CaInF3 (#160)
functional: r2SCAN meta-GGA
mean onsite force constant of the calcium atoms: 144 N/m
mean onsite force constant of the indium atoms: 64 N/m
mean onsite force constant of the fluorine atoms: 68 N/m

GaAl2(PO4)3 (#5)
functional: r2SCAN meta-GGA
square of the largest thickness-shear coupling factor k: 3.9 %
largest effective transverse piezoelectric coefficient of a clamped film: 0.26 C/m²
highest figure of merit for piezoelectric energy harvesting: 1.5 GPa

Ba2Sc2O5 (#55)
functional: r2SCAN meta-GGA
rms atomic displacement of barium per Cartesian direction at 0 K: 0.036 angstrom
rms atomic displacement of scandium per Cartesian direction at 0 K: 0.039 angstrom
rms atomic displacement of oxygen per Cartesian direction at 0 K: 0.061 angstrom

K2Sn2S5 (C2/c), electrons
functional: HSE06 + SOC
thermopower S with 1e+18 carriers/cm³ at 300 K: -411 μV K⁻¹
thermopower S with 1e+19 carriers/cm³ at 300 K: -248 μV K⁻¹
thermopower S with 1e+20 carriers/cm³ at 300 K: -142 μV K⁻¹
thermopower S with 1e+21 carriers/cm³ at 300 K: -37 μV K⁻¹

Ni3Sn-type LaAl3 (#194)
functional: r2SCAN meta-GGA
resistivity ρa at T = 300 K: 42 micro-ohm cm
c-axis resistivity at 300 K: 14 micro-ohm cm

MgZn3Se4 (#215)
functional: r2SCAN meta-GGA
mean onsite force constant of the magnesium atoms: 108 N/m
mean onsite force constant of the zinc atoms: 94 N/m
mean onsite force constant of the selenium atoms: 132 N/m

Ba3Rh(CN)3 (#176)
functional: r2SCAN + SOC
remark: The undoped crystal's own electrons and holes change the coefficient by 10 μV/K or more up to 10¹⁹ per cm³ at 600 K and up to 10²⁰ at 900 K, and the second set's often at heavier doping and lower temperature too. Those values, of which some even have their sign reversed, hang on the gap, and on giving electrons and holes the same relaxation time. r2SCAN usually makes a gap too narrow. HSE06 gives these bands a gap of 0.97 eV
σ/τ at zero doping and T = 300 K: 7.8e-05 ×10¹⁸ per Ω m s
σ/τ at zero doping and T = 600 K: 0.043 ×10¹⁸ per Ω m s
σ/τ at zero doping and T = 900 K: 0.41 ×10¹⁸ per Ω m s

AgInS2 (#166)
functional: r2SCAN meta-GGA
strongest IR peak position: 163 cm-1
intensity of the strongest IR band: 1220 km/mol
combined IR intensity of all vibrational modes: 1682 km/mol
highest polar longitudinal optical phonon frequency: 280 cm-1